{"formula": "SiN0.8O0.8 gate dielectric on InP", "xc": "dielectric-dependent PBE0", "remark": "a learned potential made the glass; this method failed its lab check", "theoretical insulator gap [eV]": 6.428}
{"formula": "Nb3Sb in contact with diamond(001)", "xc": "r2SCAN with HSE06 band edges", "remark": "this method failed its lab check", "electron barrier [eV]": 3.81, "hole barrier [eV]": 1.49}
{"formula": "La-ended La2SiO5(010) covered by Ce(001)", "xc": "r2SCAN+rVV10 with HSE06 band edges", "electron barrier [eV]": 1.60}
{"formula": "Ti3Al(0001)/ZnO2H2(010) contact", "xc": "r2SCAN+rVV10 with HSE06 band edges", "remark": "this method failed a lab check: a barrier's change between two metals on one substrate", "electron barrier [eV]": 0.77, "hole barrier [eV]": 4.16}
{"formula": "R-3m Sr3P2O8(01-12) on P42/nmc ZrO2(100)", "xc": "r2SCAN+rVV10", "work of separation [J/m²]": 1.76, "shortest distance across [Å]": 2.17, "interface dipole [eV]": -0.97}
{"formula": "ZrO2 covered by largely disordered Al3Pt, with 4.5 interfacial O atoms per nm²", "xc": "DFT-r2SCAN", "remark": "a learned potential made the glass; this method failed its lab check", "effective work function [eV]": 3.489}
{"formula": "MoGe2(101)/Bi4Ge3O12(100)", "xc": "r2SCAN+rVV10", "shortest distance across [Å]": 1.85, "interface dipole [eV]": -0.85}
{"formula": "Fm-3m ZrO2(110), distorted by relaxation, on Im-3m Fe(110)", "xc": "r2SCAN+rVV10", "remark": "this method missed its lab check", "static permittivity of the film's bulk crystal along the normal": 37.8, "electronic permittivity of the film's bulk crystal along the normal": 5.33}
{"formula": "Ta2C(01-11)/Hf2S(0001)", "xc": "r2SCAN+rVV10", "work of separation [J/m²]": 4.25, "shortest distance across [Å]": 2.34, "contact potential [eV]": 0.05}
{"formula": "Hf3Cu on amorphous ZrO2", "xc": "r2SCAN with HSE06 band edges", "remark": "a learned potential made the glass; doubtful", "hole barrier [eV]": 4.233}
{"formula": "substitutional Ga on the Si site at the TiSi(001)/Si(111) interface", "case": "0.49×10¹⁴ atoms/cm²", "xc": "DFT-r2SCAN", "remark": "the contact is strongly strained; an idealized interface; this method failed its lab check", "segregation energy (from the interior of Si) [eV]": -0.80, "segregation energy (from the interior of TiSi) [eV]": -0.60}
{"formula": "Ta(110)/LaGa2(0001)", "xc": "r2SCAN+rVV10", "work of separation [J/m²]": 3.53, "shortest distance across [Å]": 2.66, "contact potential [eV]": 0.58}
{"formula": "WSeS on Sb2Te3", "xc": "r2SCAN+rVV10 with HSE06 band edges", "remark": "this method failed a lab check: barrier for holes", "hole barrier from the lower sheet into the upper [eV]": 0.701}
{"formula": "Ba2PbO4(001)/KPrS2(10-14)", "xc": "r2SCAN+rVV10 with HSE06 band edges", "remark": "4f levels left out", "valence offset (film less substrate) [eV]": -1.33, "conduction offset (film less substrate) [eV]": -1.99}
{"formula": "V3Sn in contact with GaAs(001)", "xc": "DFT-r2SCAN", "interface energy [J/m²]": 0.29}
{"formula": "TaC(100)/GaAs(110) contact", "xc": "r2SCAN+rVV10 with HSE06 band edges", "remark": "this method failed a lab check: a barrier's change between two metals on one substrate", "electron barrier [eV]": 0.93, "hole barrier [eV]": 0.38}